Calculated properties

crystal & space group & method & remark & magnetic moment [μB per atom] \\
\hline
tetragonal ZnInGaS4 & I-4 & DFT (r2SCAN) & - & 0.00 \\
monoclinic Li2VF5 & C2/c & hybrid DFT (HSE06) & - & 0.00 \\
orthorhombic La3SnSi & Cmcm & r2SCAN+rVV10 & - & 0.00 \\
orthorhombic lead aluminate & Ama2 & DFT (r2SCAN) & - & 0.00 \\
cubic germanium monotelluride & Fm-3m & r2SCAN+rVV10 & - & 0.00 \\
FeIr7 & Fm-3m & DFT (r2SCAN) & - & 0.00 \\
orthorhombic LiMgSbO4 & Imma & r2SCAN+rVV10 & - & 0.00 \\
cubic RbBaCoH6 & F-43m & DFT (r2SCAN) & - & 0.00 \\
rhombohedral CrZr3S6 & R-3 & DFT (r2SCAN) & - & 0.00 \\
triclinic Bi2Cu5B4O14 & P-1 & r2SCAN+U & the magnetic order is undecided & 0.04 \\
orthorhombic MoCoB & Pnma & DFT (r2SCAN) & - & 0.00 \\
cubic CuMn5Te8 & F-43m & r2SCAN+rVV10 & - & 1.43 \\
diamond-cubic germanium & - & r2SCAN+rVV10 & - & 0.00 \\
cubic Rb2LiTlF6 & Fm-3m & DFT (r2SCAN) & - & 0.00 \\
tetragonal CdZnSi2As4 & I-4 & r2SCAN+rVV10 & - & 0.00 \\
orthorhombic LiVHP3O10 & Pca21 & r2SCAN+U+rVV10 & the magnetic order is undecided & 0.12 \\